DFT results

Q: What does r2SCAN+U give for trigonal LiZnCr(PO$_{4}$)$_{2}$ in P3?
A: The E$_{f}$ is -2.40 eV/atom.

Q: What does r²SCAN give for cubic Y$_{3}$InB in Pm$\bar{3}$m (no spin)?
A: The E$_{f}$ is -0.40 eV/atom.

Q: What does r2SCAN+rVV10 give for monoclinic CsSbTe$_{4}$ in P2$_{1}$/c?
A: The E$_{f}$ is -0.40 eV/atom.

Task: estimate the r²SCAN result for rhombohedral LiCu$_{3}$Ge$_{2}$O$_{6}$ in R$\bar{3}$c.
Answer: E$_{f}$ -1.43 eV/atom

Q: What does r²SCAN give for AgBeAlO3 in P3m1?
A: The E$_{f}$ is -2.43 eV/atom.

Q: What does r²SCAN give for W2SiAs in P-6m2?
A: The E$_{f}$ is 0.01 eV/atom.

Task: estimate the r2SCAN+D4 result for orthorhombic selenium dichloride (SeCl$_{2}$) in P2$_{1}$2$_{1}$2$_{1}$.
Answer: E$_{f}$ -0.31 eV/atom

Q: What does vdW-DF3-opt2 give for orthorhombic KMgInS$_{3}$ in Cmcm?
A: The E$_{f}$ is -1.09 eV/atom.

Q: What does r2SCAN+rVV10 give for Sn5Se7 in C2/m?
A: The E$_{f}$ is -0.43 eV/atom.

Q: What does PBEsol give for orthorhombic SrCaGe$_{3}$ in Pnma?
A: The E$_{f}$ is -0.51 eV/atom.

Task: estimate the r²SCAN result for fluorite-type purple plague.
Answer: E$_{f}$ -0.48 eV/atom
Experimentally, it has a formation enthalpy of -30.2 kcal/mol (298 K).

Q: What does r²SCAN give for rhombohedral InGaTe$_{2}$ in R3m?
A: The E$_{f}$ is -0.44 eV/atom.